First-principles data

GaAl2AsSb2 (I-4m2, No. 119) by PBEsol+D3(BJ) → computed smallest direct gap 0.390 eV
Ta6Nb (R-3, No. 148), (11-20) face, t_film = 12.3 Å by DFT (r2SCAN) → mean distance to the nearest neighbour 2.755 Å, distance between the film's outermost nuclei 10.98 Å, shortest distance between two atoms 2.633 Å
Ti4MoC4N (R-3m), Bi substituting for Mo, 1 in 4 by DFT (r2SCAN) → lattice constant a 3.085 Å, lattice constant c 37.58 Å, mean distance from the doped site to its 6 nearest neighbours 2.295 Å, change in volume per atom 3.077 %
Hf3ZrCl8 (Cm, No. 8) by r2SCAN+D3(BJ) (remark: doubtful) → mean electron effective mass 0.63 electron masses
ScZn2 (P6_3/mmc, No. 194), Mg_Zn center (6-fold site), site fraction 1/24 by r2SCAN+SOC → density of states within about 0.4 eV of the Fermi level 0.754 states/eV per atom
Fe2RhAu (I4/mmm, No. 139), (100) face, t_film = 3.8 Å by MS-B86bl → work function 4.57 eV
LiBa2AgP2 (P-6m2, No. 187), (11-20) face, t_film = 4.4 Å by rev-vdW-DF2 → electron affinity 2.30 eV
ScHf2NiCu2Al3 (Amm2, No. 38), neutral Va_Cu center, 36-atom supercell, referenced to the pure elements by MACE-MPA-0 (machine-learned potential) → formation energy 1.51 eV
Zr2TaVNb12 (Imm2, No. 44) by DFT (r2SCAN) → volume 18.3 Å³ per atom
Y5RuAg4, (101)-oriented slab, thickness: approx. 10 Å, indexing: ordered cell, substitution: Au for outermost Ag by DFT (r2SCAN) → work function 3.45 eV
Sc5As4Se (Immm), neutral Sc vacancy (site 1 of 3), 30-atom cell, from the pure elements by DFT (LDA) (remark: doubtful: it includes the strain energy of another functional's geometry) → formation energy 4.16 eV
HfIn2 (Cmmm) by PET-OMat-S (machine-learned potential) → bulk modulus 81 GPa